Computed values

r2SCAN on r2SCAN+rVV10 geometries predicts that an In atom (bonded to 3 C and N) of gaseous (3-dimethylaminopropyl)dimethylindium (InMe2(dmp)) (isolated molecular species) has a Bader effective charge of indium in the ground state of 1.22 e and a net Bader charge of the core-ionized indium atom, core-hole charge included of 1.56 e.
GGA-PBEsol gives TiO2 (rutile) (50% of the full epitaxial strain for an IrO2 substrate applied to a (111) film, C2/m symmetry, ideal rutile axes ordered a ≤ b) (remark: not checked against measurements) a lattice parameter a of 4.573 Å, a b-axis lattice constant of 4.573 Å, a cell length c of 2.956 Å, a V/f.u. of 30.91 Å^3 and a maximum deviation of the cell angles from 90° of 1.0 deg.
r2SCAN+rVV10 gives one Pt atom on defect-free freestanding single-layer 1T-ZrS2 (where the adatom comes to rest) a QTAIM charge of Pt of -0.16 e, a Hirshfeld magnetic moment of Pt of 0.00 Bohr magnetons, a total magnetic moment of 0 Bohr magnetons, a minimum Pt–S separation of 2.32 Å and a minimum Pt–Zr separation of 2.86 Å.
PBEsol on HSE06 geometries gives the F–Si complex (F_i–Si_Ga) in InGaZnO4 (IGZO) (P2/m) (Ga and Zn ordered in rows, charge +1, spin 1/2, about C1 symmetry, nucleus: Ga with 4 O at 1.82 to 1.86 Å, 1.82 Å from the atom with the most spin) (remark: a lower, rearranged state exists) a ⁶⁹Ga quadrupole coupling constant of -16.1 MHz and an atomic spin population (Voronoi partitioning) of -0.005 electrons.
r2SCAN-D4//ωB97X-D3(BJ) predicts that the gas-phase dissociative ionization e⁻ + AlCl2(StBu) → AlCl(StBu) + Cl⁺ + 2 e⁻ (remark: not checked against measurements) has a thermochemical threshold at 0 K of 17.92 eV.
r2SCAN+rVV10 gives the band of the antisymmetric stretch of H bonded to B and Ge (mixed with the symmetric stretch of H bonded to B and Ge; one mode per cell) at the reacting site after the step B2H6(g) → BH3* + BH3(g) (at the two atoms of one dimer (bare Ge and bare Ge)) on otherwise H-covered Si(001)-2×1, with its top layer of Ge (A_cell = 2.4 nm²) (remark: the product may have lower forms) an assigned motion's contribution to the vibrational band of 65 %.
rev-vdW-DF2 predicts that the reaction HBr* → Br* + H* on Si-terminated C54-TiSi2(111) precovered with 8.8 Br per nm² (lateral cell area: 1.36 nm²) (remark: this method missed its lab check on clean surfaces' barriers; the layer has a lower arrangement that the search missed; the surface itself rearranges; the layer rearranges into a higher form than its reference, and a lower one may exist; the search may have missed a lower arrangement of the layer; may include a further rebuilding of the surface; the layer is metastable) has an E_TS relative to the gas-phase reactant of 0.64 eV.
HSE06 + Boltzmann transport with a constant mean free path predicts that YRu2Si2 (I4/mmm) (r2SCAN-optimized geometry) (remark: the same calculation in r2SCAN missed its lab check) has an apparent carrier concentration from the magnitude of the mean Hall coefficient at 295 K of 3.71 ×10²² cm⁻³ and a Hall mobility at 295 K normalized to a 1 nm mean free path of 1.21 cm2/V·s.
r2SCAN+rVV10 gives ZrO2 in the tetragonal P42/nmc phase with 6.25% lutetium and 6.25% tantalum substitution on the cation sublattice (fully relaxed, single Zr28Lu2Ta2O64 SQS) a mean Born dynamical charge of Lu of 3.98 e, a mean Born dynamical charge of Zr of 5.45 e, a mean Born dynamical charge of Ta of 6.20 e and a mean Born dynamical charge of O of -2.70 e.
HSE06 ΔSCF on r2SCAN+rVV10 geometries predicts that a Cl atom (in Cl5Si2; bonded to Si; one of 5 alike) of the adsorbed product of the step N-H* + Si2Cl6 → N-Si(SiCl3)Cl2* + HCl (SiCl3 = trichlorosilyl) on β-Si3N4(0001) termination carrying 6.0 NH2 + 6.0 NH per nm² (at a coverage of 0.67/nm²) (remark: its lab check passed, but had no case like this; the product may have lower forms) has a Cl 2p3/2 core ionization energy (relative to the vacuum level of the surface with no adsorbate, calibrated using one experimental peak) of 204.73 eV.
RPBE ΔSCF on r2SCAN+rVV10 geometries gives a C atom (bonded to 3 H and N; one of 6 alike) of gaseous tris(dimethylamino)(methyl)silane (SiMe(NMe2)3) (isolated molecule) a C 1s BE (vs. E_vac, one-point calibration to experiment) of 290.97 eV and a C 1s chemical shift referenced to the carbon atom bonded to 4 H in the free CH4 molecule of 0.13 eV.
LDA gives Er-substituted GaN in the zinc blende structure, with an Er cation site fraction of 25% (fully relaxed, single Ga36Er12N48 SQS) (remark: not checked against measurements) an energy difference from the wurtzite phase, E − E_wurtzite of 66.4 meV per formula unit.
r2SCAN+rVV10//rev-vdW-DF2 predicts that the step in which surface-bound Al(CH3CH(CH2)CH3)2 and TiCl4 react to leave Al(CH3CH(CH2)CH3)2Cl and TiCl3 bound to the aluminum-terminated (110) face of gamma-TiAl (remark: this method puts whole depositions too far uphill; the energy of spin polarization is rev-vdW-DF2's; the slab's lower magnetic state isn't used) has a surface reaction energy ΔE, each adsorbate in its own cell of 0.36 eV.
r2SCAN+rVV10 predicts that a full inhibitor layer of 1,3-dimethylimidazol-2-ylidene (bound by IMe → C5H7N2* + ½ H2) on bare Ru(0001) (1.57 nm² cell, 3.8 molecules per nm²) has a vacuum level relative to the Fermi level, E_vac − E_F of 1.95 eV.
rev-vdW-DF2 predicts that SiBrCH3 surface species on an WSi2(112) slab (tetragonal, Si-terminated) (remark: this method missed its lab check) has a formation energy ΔE_f with respect to gaseous CH4, SiH4, HBr and H2 of -1.50 eV.
optB88-vdW//rev-vdW-DF2 gives the Rh2Si (011) surface (Pnma) (outer planes as cut: Rh2/Rh2/Rh2/Rh2 at depths of 0.0/0.9/1.3/2.2 Å, axes: 5.5 × 3.9 × 7.4 Å) (remark: not checked against measurements) a work function φ of 4.73 eV.